LDA gives ordered GeS0.5Se0.5 [R-3m] a bulk modulus of 73 GPa.